Relaxed structures from a DFT study of C on As's site at the As core of the 30° Shockley partial in AlAs (F-43m)

They can include metastable forms and reference structures, such as a clean host or a free molecule. Learned potentials proposed many of the starting structures, and made any amorphous part.

The defect in the dipole's cell (Al288As287C, charge +1), relaxed in r2SCAN:
576
Lattice="21.4726 -19.6914 0.9582 20.3661 19.6914 -0.876 0 0 16.0645" pbc="T T T"
As 12.514 9.41 -0.375
Al 14.848 10.219 -0.257
Al 28.767 10.25 -0.314
As 17.208 6.135 -0.204
As 24.182 6.136 -0.169
Al 19.53 6.949 -0.171
Al 26.487 6.964 -0.228
As 19.51 9.407 -0.19
As 26.464 9.415 -0.234
Al 21.83 10.226 -0.185
As 14.877 12.69 -0.238
As 21.837 12.682 -0.155
Al 17.213 13.503 -0.163
Al 24.152 13.505 -0.185
As 21.938 2.855 -0.083
Al 17.265 3.678 -0.135
Al 24.241 3.681 -0.109
As 17.278 15.969 -0.08
As 24.169 15.956 -0.109
Al 19.62 16.804 -0.057
Al 15.188 0.407 0.016
Al 22.062 0.4 0.045
As 12.952 -0.476 0.093
Al 26.911 -2.875 0.237
Al 13 -2.921 0.288
As 29.34 -6.963 0.389
Al 10.73 -6.259 0.439
As 10.756 -3.855 0.418
As 31.689 -3.613 0.376
Al 31.668 -6.114 0.479
As 8.403 -7.005 0.59
Al 6.1 -2.892 0.696
As 6.194 -0.432 0.749
Al 34.054 -2.901 0.776
Al 3.962 0.435 0.908
As 41.284 -0.423 1.049
As 34.327 -0.427 1.098
Al 38.991 0.419 1.109
As 4.261 2.877 1.193
Al 6.642 3.631 1.25
As 9.597 -0.604 1.406
Al 34.608 3.792 1.427
As 6.667 6.108 1.368
Al 32.259 0.671 1.52
As 34.593 6.226 1.491
As 32.281 3.047 1.64
Al 9.003 6.918 1.559
Al 11.346 10.244 1.612
As 11.443 2.813 1.665
As 13.706 6.133 1.712
Al 29.95 7.017 1.662
As 29.94 9.457 1.678
Al 13.754 3.669 1.79
Al 27.691 3.711 1.825
As 20.7 6.132 1.846
As 27.657 6.161 1.778
Al 16.033 6.948 1.792
Al 23.013 6.953 1.836
As 16.021 9.412 1.765
As 22.991 9.408 1.821
Al 18.349 10.225 1.817
Al 25.304 10.231 1.781
As 18.368 12.688 1.846
As 25.303 12.683 1.808
As 18.445 2.858 1.896
As 25.409 2.86 1.907
Al 20.76 3.675 1.911
Al 20.694 13.509 1.863
As 20.747 15.97 1.945
Al 23.072 16.805 1.922
Al 11.746 0.378 2.005
Al 25.564 0.407 2.035
As 16.272 -0.416 2.087
As 23.263 -0.423 2.058
As 30.194 -0.409 2.05
Al 18.579 0.404 2.054
As 18.772 -16.811 2.188
Al 21.098 -15.985 2.154
As 21.151 -13.525 2.238
Al 23.481 -12.712 2.249
As 21.08 -3.69 2.186
Al 16.427 -2.87 2.209
Al 23.395 -2.879 2.193
Al 16.546 -12.67 2.292
As 16.533 -10.222 2.324
As 23.497 -10.248 2.282
Al 18.851 -9.413 2.281
Al 25.827 -9.441 2.328
As 18.823 -6.958 2.267
As 25.819 -6.972 2.303
Al 14.176 -6.157 2.347
Al 21.14 -6.147 2.253
As 14.135 -3.707 2.311
As 28.116 -3.683 2.286
Al 9.565 -2.945 2.326
Al 30.451 -2.876 2.337
Al 28.147 -6.158 2.375
As 30.495 -10.289 2.474
Al 11.888 -9.419 2.452
As 11.867 -6.973 2.476
As 32.838 -6.958 2.519
Al 7.246 -6.184 2.605
Al 7.554 0.375 2.618
Al 35.182 -6.176 2.719
As 7.265 -3.74 2.651
As 35.233 -3.699 2.797
Al 37.594 -2.892 2.889
As 2.877 -0.423 2.936
Al 0.584 0.416 3.007
As 37.772 -0.423 3.086
Al 35.507 0.471 3.145
As 7.843 2.784 3.259
As 35.678 2.914 3.423
Al 33.44 7.015 3.526
Al 10.197 3.575 3.607
As 10.185 6.065 3.595
As 12.514 9.409 3.645
Al 31.085 3.801 3.674
As 31.118 6.229 3.66
Al 12.511 6.928 3.698
Al 28.775 10.26 3.695
As 14.938 2.854 3.838
As 28.841 2.895 3.849
As 17.208 6.13 3.816
As 24.183 6.139 3.844
Al 19.531 6.947 3.848
Al 26.487 6.972 3.789
As 19.514 9.408 3.827
As 26.468 9.423 3.78
Al 14.846 10.227 3.761
Al 21.834 10.228 3.833
As 14.869 12.7 3.781
Al 24.168 13.515 3.831
As 21.937 2.856 3.929
Al 17.265 3.67 3.889
Al 24.237 3.685 3.906
As 21.849 12.689 3.861
Al 17.207 13.507 3.853
As 17.261 15.973 3.937
As 24.228 15.977 3.901
Al 22.077 0.402 4.046
Al 28.992 0.459 4.031
Al 19.6 16.802 3.96
As 19.78 -0.42 4.057
As 26.724 -0.426 4.075
Al 15.047 0.403 4.065
As 22.239 -16.814 4.155
Al 17.641 -15.969 4.212
Al 24.578 -15.995 4.164
As 17.601 -3.693 4.215
As 24.58 -3.697 4.224
Al 19.906 -2.875 4.185
As 12.702 -0.428 4.17
As 17.675 -13.512 4.29
As 24.635 -13.533 4.259
Al 19.999 -12.696 4.254
Al 26.975 -12.735 4.321
As 26.998 -10.263 4.347
As 20.004 -10.237 4.287
Al 15.375 -9.419 4.346
Al 22.329 -9.427 4.286
As 15.349 -6.971 4.34
As 22.308 -6.966 4.27
Al 24.634 -6.16 4.297
Al 17.657 -6.148 4.277
Al 12.94 -2.877 4.295
Al 26.902 -2.884 4.264
As 13.062 -10.239 4.429
As 29.338 -6.963 4.409
As 31.689 -3.623 4.414
Al 29.33 -9.447 4.458
Al 10.678 -6.111 4.469
Al 31.669 -6.124 4.502
As 10.618 -3.62 4.463
As 8.393 -6.985 4.601
Al 6.19 -2.892 4.703
Al 34.053 -2.892 4.806
As 6.483 -0.431 4.757
Al 4.135 0.4 4.91
As 34.305 -0.415 5.128
As 41.215 -0.423 5.06
Al 38.924 0.423 5.127
As 4.282 2.859 5.201
Al 6.636 3.652 5.256
As 6.671 6.122 5.373
Al 34.598 3.793 5.474
As 34.587 6.229 5.527
Al 9.01 6.917 5.568
Al 11.347 10.247 5.631
Al 32.25 0.673 5.672
As 11.399 2.787 5.716
As 32.27 3.053 5.68
As 13.694 6.116 5.734
Al 29.941 7.023 5.683
As 29.936 9.46 5.686
Al 13.737 3.648 5.819
As 27.649 6.163 5.793
Al 16.026 6.94 5.809
As 16.018 9.407 5.778
As 22.989 9.404 5.838
Al 18.347 10.223 5.831
Al 25.301 10.222 5.8
As 25.294 12.672 5.83
As 18.455 2.858 5.914
As 25.393 2.859 5.923
Al 20.767 3.675 5.929
Al 27.673 3.715 5.86
As 20.704 6.131 5.863
Al 23.016 6.949 5.854
As 18.368 12.687 5.857
Al 20.694 13.509 5.875
As 20.752 15.97 5.947
Al 23.077 16.809 5.922
As 16.302 -0.42 6.05
Al 18.601 0.404 6.042
As 23.226 -0.428 6.077
As 30.17 -0.419 6.076
Al 25.517 0.405 6.057
As 18.756 -16.812 6.207
Al 21.085 -15.985 6.17
As 21.071 -3.693 6.21
Al 16.425 -2.873 6.209
Al 23.385 -2.883 6.214
As 21.145 -13.525 6.254
Al 16.542 -12.672 6.317
Al 23.473 -12.707 6.265
As 23.493 -10.246 6.297
Al 18.847 -9.414 6.302
Al 25.825 -9.443 6.345
As 18.816 -6.959 6.291
As 25.816 -6.975 6.32
Al 14.176 -6.159 6.346
Al 21.134 -6.151 6.273
As 14.128 -3.706 6.282
As 28.108 -3.688 6.309
Al 11.654 0.386 6.276
As 16.529 -10.223 6.351
Al 11.888 -9.431 6.438
As 11.87 -6.988 6.428
Al 28.144 -6.161 6.397
Al 30.442 -2.882 6.375
As 30.498 -10.29 6.488
As 32.839 -6.958 6.542
Al 7.237 -6.21 6.635
Al 9.539 -3.007 6.622
Al 35.178 -6.161 6.741
As 7.233 -3.769 6.711
As 35.223 -3.683 6.832
Al 37.586 -2.885 6.913
As 2.885 -0.416 6.889
Al 7.376 0.431 6.927
Al 0.586 0.417 6.972
As 37.746 -0.418 7.122
As 9.544 -0.607 7.248
Al 35.459 0.455 7.242
As 7.788 2.85 7.298
As 35.668 2.904 7.459
As 10.175 6.077 7.617
Al 33.422 7.043 7.558
Al 10.172 3.593 7.654
Al 31.077 3.814 7.721
As 31.104 6.247 7.677
Al 12.507 6.931 7.718
As 12.514 9.411 7.662
Al 28.766 10.243 7.714
As 17.213 6.139 7.831
Al 26.485 6.961 7.816
As 19.512 9.408 7.843
As 26.461 9.41 7.8
Al 14.848 10.226 7.775
As 14.877 12.697 7.791
As 14.96 2.855 7.856
As 28.832 2.894 7.859
Al 17.275 3.682 7.904
Al 24.237 3.677 7.935
As 24.18 6.132 7.865
Al 19.535 6.95 7.865
Al 21.832 10.225 7.85
As 21.836 12.682 7.878
Al 17.214 13.508 7.867
Al 24.152 13.502 7.85
As 17.281 15.973 7.946
As 24.176 15.958 7.92
Al 28.945 0.45 8.037
As 21.933 2.852 7.953
Al 19.622 16.806 7.974
As 19.74 -0.416 8.091
As 26.68 -0.426 8.072
Al 15.226 0.409 8.082
Al 22.051 0.397 8.076
As 22.239 -16.816 8.161
Al 17.626 -15.976 8.236
Al 24.578 -15.995 8.17
As 17.576 -3.683 8.237
As 24.573 -3.704 8.24
Al 19.887 -2.871 8.204
As 12.982 -0.457 8.175
As 17.674 -13.518 8.309
As 24.636 -13.534 8.266
Al 19.997 -12.702 8.273
Al 26.975 -12.737 8.337
As 20.005 -10.243 8.304
Al 22.328 -9.432 8.305
As 22.307 -6.972 8.286
Al 24.631 -6.166 8.315
Al 17.642 -6.14 8.297
Al 13.009 -2.919 8.318
Al 26.889 -2.88 8.283
As 26.998 -10.266 8.363
Al 15.36 -9.404 8.367
As 15.327 -6.952 8.363
As 29.338 -6.969 8.427
As 31.692 -3.622 8.437
As 13.038 -10.198 8.458
Al 29.332 -9.452 8.475
Al 10.743 -6.292 8.496
Al 31.667 -6.116 8.521
As 10.772 -3.886 8.504
As 8.402 -7.013 8.618
Al 6.113 -2.902 8.735
Al 34.048 -2.827 8.841
As 6.161 -0.432 8.858
Al 3.926 0.434 8.97
As 41.285 -0.42 9.071
Al 38.982 0.415 9.126
As 34.185 -0.365 9.189
As 4.244 2.878 9.226
Al 6.607 3.671 9.302
As 6.658 6.134 9.406
Al 34.545 3.776 9.497
As 34.586 6.217 9.534
Al 9.005 6.912 9.598
As 11.431 2.803 9.719
As 32.237 3.032 9.675
As 13.702 6.129 9.748
Al 29.942 7.037 9.705
As 29.934 9.475 9.713
Al 11.346 10.245 9.65
As 9.597 -0.617 9.772
Al 13.747 3.665 9.829
As 27.657 6.156 9.816
Al 16.03 6.946 9.825
As 16.02 9.411 9.794
Al 18.348 10.226 9.849
Al 25.303 10.227 9.817
As 25.3 12.679 9.842
As 18.444 2.857 9.937
As 25.41 2.859 9.947
Al 27.702 3.701 9.894
As 20.7 6.13 9.882
Al 23.015 6.95 9.874
As 22.99 9.406 9.856
As 18.369 12.689 9.876
Al 20.696 13.511 9.897
As 30.075 -0.435 10.012
Al 20.76 3.673 9.951
As 20.754 15.972 9.974
Al 23.082 16.806 9.961
As 23.24 -0.427 10.093
Al 11.784 0.383 10.133
Al 18.579 0.404 10.105
Al 25.534 0.404 10.081
As 18.767 -16.816 10.219
Al 21.093 -15.99 10.186
As 21.071 -3.694 10.219
Al 23.385 -2.883 10.228
As 16.269 -0.41 10.164
As 21.15 -13.53 10.27
Al 16.534 -12.675 10.33
Al 23.479 -12.718 10.284
As 23.494 -10.256 10.315
Al 18.847 -9.416 10.314
As 18.818 -6.961 10.299
As 25.81 -6.986 10.337
Al 21.135 -6.151 10.285
As 28.09 -3.702 10.322
Al 16.419 -2.864 10.25
Al 32.207 0.678 10.329
As 16.53 -10.225 10.358
Al 25.824 -9.452 10.365
Al 28.135 -6.166 10.41
Al 14.166 -6.143 10.387
As 14.121 -3.69 10.356
Al 30.408 -2.85 10.365
As 30.497 -10.294 10.509
Al 11.884 -9.405 10.504
Al 9.578 -3.004 10.453
As 11.859 -6.958 10.552
As 32.841 -6.96 10.556
Al 7.243 -6.197 10.64
Al 35.184 -6.169 10.748
As 7.262 -3.756 10.692
As 35.244 -3.698 10.823
Al 7.509 0.391 10.764
Al 37.602 -2.887 10.919
As 2.887 -0.423 11.008
Al 0.59 0.414 11.044
As 37.816 -0.428 11.108
Al 35.525 0.393 11.183
As 7.818 2.806 11.29
As 35.672 2.868 11.451
As 10.179 6.048 11.634
Al 33.431 7.022 11.563
Al 10.184 3.55 11.68
Al 31.136 3.842 11.719
As 31.104 6.269 11.698
Al 12.502 6.915 11.737
As 12.512 9.399 11.679
Al 28.776 10.276 11.737
As 17.201 6.124 11.849
Al 26.493 6.975 11.827
As 26.472 9.429 11.817
Al 14.844 10.218 11.792
As 14.872 12.689 11.807
As 14.917 2.841 11.878
As 28.889 2.867 11.88
Al 17.248 3.662 11.926
Al 24.245 3.684 11.947
As 24.189 6.14 11.881
Al 19.525 6.945 11.882
As 19.512 9.407 11.86
Al 21.834 10.23 11.867
As 21.853 12.692 11.895
Al 17.206 13.502 11.885
Al 24.174 13.52 11.869
As 24.241 15.981 11.938
As 21.943 2.857 11.967
As 17.267 15.967 11.966
Al 19.603 16.8 11.991
As 19.789 -0.42 12.1
As 26.695 -0.425 12.113
Al 14.991 0.39 12.143
Al 22.085 0.402 12.092
Al 28.989 0.394 12.056
As 22.239 -16.815 12.187
Al 17.616 -15.982 12.24
Al 24.578 -15.997 12.209
As 17.601 -3.693 12.249
Al 19.905 -2.875 12.22
As 17.674 -13.521 12.319
As 24.637 -13.535 12.296
Al 19.995 -12.702 12.285
As 20.003 -10.242 12.318
Al 22.327 -9.431 12.318
As 22.305 -6.971 12.301
Al 24.629 -6.165 12.33
Al 17.658 -6.146 12.31
As 24.571 -3.704 12.257
Al 26.888 -2.878 12.296
Al 12.908 -2.845 12.338
As 12.633 -0.404 12.332
Al 26.977 -12.739 12.376
As 27.001 -10.265 12.387
Al 15.376 -9.411 12.379
As 15.35 -6.964 12.372
As 29.344 -6.959 12.438
As 31.706 -3.596 12.426
As 13.067 -10.234 12.467
Al 29.332 -9.442 12.491
Al 10.665 -6.052 12.549
Al 31.672 -6.096 12.527
As 8.394 -6.968 12.644
As 10.587 -3.556 12.619
Al 6.211 -2.887 12.76
Al 34.089 -2.863 12.833
As 6.543 -0.441 12.888
Al 32.292 0.677 12.932
Al 4.182 0.393 12.99
As 41.233 -0.427 13.095
Al 38.952 0.419 13.147
As 34.434 -0.442 13.225
As 4.29 2.855 13.241
Al 6.655 3.612 13.333
As 6.677 6.095 13.423
Al 34.58 3.782 13.481
As 34.6 6.222 13.548
Al 9.007 6.917 13.602
As 32.295 3.008 13.69
Al 29.943 7.035 13.718
As 29.936 9.472 13.728
Al 11.345 10.249 13.66
As 11.33 2.664 13.774
As 13.67 6.068 13.767
As 27.658 6.155 13.827
Al 16.003 6.915 13.84
As 16.008 9.388 13.81
Al 25.312 10.245 13.832
As 18.454 2.859 13.944
Al 13.669 3.579 13.855
Al 27.707 3.7 13.866
As 20.706 6.136 13.895
Al 23.02 6.958 13.885
As 22.999 9.415 13.87
Al 18.338 10.213 13.863
As 18.364 12.679 13.89
As 25.321 12.701 13.865
Al 20.691 13.505 13.908
As 25.415 2.86 13.96
Al 20.766 3.678 13.96
As 20.749 15.967 13.981
Al 23.076 16.805 13.955
As 16.309 -0.424 14.083
As 23.245 -0.424 14.124
As 30.305 -0.358 14.059
Al 18.603 0.405 14.077
Al 25.542 0.406 14.103
As 18.761 -16.812 14.23
Al 21.086 -15.984 14.201
As 21.076 -3.692 14.242
Al 16.419 -2.877 14.243
Al 23.39 -2.88 14.247
As 21.148 -13.524 14.285
Al 16.545 -12.67 14.342
Al 23.475 -12.706 14.3
As 23.496 -10.244 14.33
Al 18.852 -9.413 14.332
As 18.821 -6.958 14.321
Al 21.138 -6.149 14.305
As 14.123 -3.702 14.312
As 28.124 -3.675 14.328
As 16.536 -10.221 14.379
Al 25.828 -9.438 14.38
As 25.822 -6.97 14.351
Al 14.179 -6.149 14.378
Al 28.15 -6.147 14.42
Al 30.446 -2.807 14.36
As 30.497 -10.29 14.519
Al 11.889 -9.425 14.47
As 11.876 -6.985 14.465
Al 11.242 0.199 14.503
As 32.838 -6.955 14.565
Al 7.266 -6.149 14.677
Al 35.185 -6.181 14.769
As 7.298 -3.702 14.768
As 35.245 -3.713 14.848
Al 9.522 -2.605 14.789
Al 37.6 -2.89 14.943
As 2.877 -0.421 14.927
Al 7.784 0.231 15.025
Al 0.585 0.419 15.01
As 37.824 -0.429 15.163
Al 35.562 0.453 15.206
C 9.547 -0.647 15.319
As 7.836 2.748 15.343
As 35.693 2.902 15.463
As 10.178 6.09 15.648
Al 33.433 7.038 15.567
Al 10.158 3.612 15.671
Al 31.116 3.799 15.678
As 31.119 6.234 15.704
Al 12.507 6.929 15.744
As 14.95 2.85 15.88
As 28.865 2.896 15.89
Al 29.045 0.452 16.008
As 19.753 -0.416 16.119
As 26.76 -0.417 16.114
As 22.242 -16.813 16.194
Al 24.585 -15.999 16.206
Al 19.893 -2.871 16.234
Al 17.643 -15.971 16.26
As 17.682 -13.514 16.336
As 24.638 -13.535 16.3
Al 20.002 -12.696 16.303
As 20.01 -10.238 16.335
Al 22.333 -9.426 16.336
As 22.315 -6.965 16.318
Al 24.639 -6.156 16.344
Al 17.649 -6.141 16.327
As 17.585 -3.686 16.264
As 24.59 -3.693 16.271
Al 26.981 -12.744 16.374
As 27 -10.268 16.397
Al 15.367 -9.406 16.392
As 15.336 -6.956 16.388
As 13.047 -10.207 16.48
Al 29.331 -9.448 16.504
